DFT results

tetragonal AuMgMn₂N (P4/mmm, No. 123) / r2SCAN / intraband plasma frequency 5.26 eV / v_F,rms 6.53 ×10⁵ m/s / figure of merit ρ_0λ 12.2 ×10⁻¹⁶ Ω m² / ω_p,min 5.03 eV / ω_p,max 5.69 eV / ρλ product along the best axis 10.9 ×10⁻¹⁶ Ω m²
tetragonal Cu₂ScZr (P4/mmm, No. 123) / r2SCAN / intraband plasma frequency 3.75 eV / v_F,rms 3.78 ×10⁵ m/s / figure of merit ρ_0λ 14.1 ×10⁻¹⁶ Ω m² / ω_p,min 3.03 eV / ω_p,max 4.06 eV / ρλ product along the best axis 11.8 ×10⁻¹⁶ Ω m²
rhombohedral BNbS (R3̄m, No. 166) / r2SCAN+rVV10 / intraband plasma frequency 2.79 eV / v_F,rms 4.53 ×10⁵ m/s / figure of merit ρ_0λ 34.1 ×10⁻¹⁶ Ω m² / ω_p,min 0.31 eV / ω_p,max 3.41 eV / ρλ product along the best axis 22.8 ×10⁻¹⁶ Ω m²
Mg3MnTa2N6 (C2/m) / r2SCAN / intraband plasma frequency 0.90 eV / v_F,rms 1.84 ×10⁵ m/s / figure of merit ρ_0λ 139 ×10⁻¹⁶ Ω m² / ω_p,min 0.45 eV / ω_p,max 1.13 eV / ρλ product along the best axis 105 ×10⁻¹⁶ Ω m²
hexagonal CuN₂SnTi₄ (P6̄m2, No. 187) / r2SCAN / intraband plasma frequency 2.83 eV / v_F,rms 3.45 ×10⁵ m/s / figure of merit ρ_0λ 22.1 ×10⁻¹⁶ Ω m² / ω_p,min 1.54 eV / ω_p,max 3.29 eV / ρλ product along the best axis 16.9 ×10⁻¹⁶ Ω m²
VRuAu (P4/nmm) / r2SCAN / intraband plasma frequency 4.71 eV / v_F,rms 5.11 ×10⁵ m/s / figure of merit ρ_0λ 12.0 ×10⁻¹⁶ Ω m² / ω_p,min 3.15 eV / ω_p,max 5.32 eV / ρλ product along the best axis 9.60 ×10⁻¹⁶ Ω m²
tetragonal Cu₂Mg₄Y (P4₂/mnm, No. 136) / r2SCAN / intraband plasma frequency 4.91 eV / v_F,rms 5.77 ×10⁵ m/s / figure of merit ρ_0λ 12.8 ×10⁻¹⁶ Ω m² / ω_p,min 4.75 eV / ω_p,max 5.23 eV / ρλ product along the best axis 11.4 ×10⁻¹⁶ Ω m²
orthorhombic PdPt₂Zn₈ (Immm, No. 71) / r2SCAN / intraband plasma frequency 6.08 eV / v_F,rms 8.77 ×10⁵ m/s / figure of merit ρ_0λ 12.4 ×10⁻¹⁶ Ω m² / ω_p,min 4.92 eV / ω_p,max 6.95 eV / ρλ product along the best axis 10.1 ×10⁻¹⁶ Ω m²
TiTa (P4/mmm) / r2SCAN / intraband plasma frequency 4.24 eV / v_F,rms 2.89 ×10⁵ m/s / figure of merit ρ_0λ 8.86 ×10⁻¹⁶ Ω m² / ω_p,min 3.56 eV / ω_p,max 4.55 eV / ρλ product along the best axis 7.64 ×10⁻¹⁶ Ω m²
Fr4Rb3F8 (C2/m) / r2SCAN / intraband plasma frequency 0.52 eV / v_F,rms 0.68 ×10⁵ m/s / figure of merit ρ_0λ 157 ×10⁻¹⁶ Ω m² / ω_p,min 0.23 eV / ω_p,max 0.74 eV / ρλ product along the best axis 81.1 ×10⁻¹⁶ Ω m²
cubic Ni₄PtTi (F4̄3m, No. 216) / r2SCAN / intraband plasma frequency 3.00 eV / v_F,rms 2.45 ×10⁵ m/s / figure of merit ρ_0λ 14.7 ×10⁻¹⁶ Ω m² / transport spin polarization P_t -11 %
orthorhombic La₃Pd₂Sn₇ (Cmmm, No. 65) / r2SCAN / intraband plasma frequency 3.27 eV / v_F,rms 5.69 ×10⁵ m/s / figure of merit ρ_0λ 28.8 ×10⁻¹⁶ Ω m² / ω_p,min 2.29 eV / ω_p,max 4.00 eV / ρλ product along the best axis 19.7 ×10⁻¹⁶ Ω m²